DFT results

* In5PAs4 (space group I-4), (100) surface, 9.6 Å film: DFT-PBEsol average distance from each atom to its closest neighbor 2.604 Å, film thickness t from the outermost nuclear positions 8.267 Å, minimum distance between any two atoms 2.503 Å
* Nb (space group Im-3m), (110) surface, 9.2 Å film: DFT-PBE (remark: doubtful: it includes the strain energy of another functional's geometry) surface energy per unit area 2.05 J/m^2 [experimental value: Nb (Im-3m): mean surface energy 2.21 J/m² (at melting point, in vacuum, zero creep)]
* HfY (space group C2/m, No. 12): DFT-PBEsol mean atomic volume 25.4 Å³/atom
* MgCd2S2Se (space group P3m1), (11-20) surface, 8.4 Å film: HSE06@PBE theoretical minimum vertical band gap 2.837 eV